Computed values

## wurtzite-type ZnS with magnesium substituted on 41.7% of the cation sites, stress-free, one quasi-random Zn28Mg20S48 cell, single domain
r2SCAN results
remark: not checked against measurements
elastic constant C11: 108 GPa
elastic constant C12: 55 GPa
elastic constant C13: 45 GPa
elastic constant C33: 121 GPa
elastic constant C44: 24 GPa

## polar orthorhombic ZrO$_2$ (space group Pca2_1) with 6.25% of the cations replaced by Y and 3.12% by Mo, stress-free, one quasi-random Zr29Y2MoO64 cell, single domain, axis 1 the long one and 3 along the polarization as counted from fluorite
r2SCAN+rVV10 results
remark: not checked against measurements
elastic constant C11: 340 GPa
elastic constant C22: 367 GPa
elastic constant C33: 359 GPa
elastic constant C23: 118 GPa
elastic constant C13: 99 GPa
elastic constant C12: 129 GPa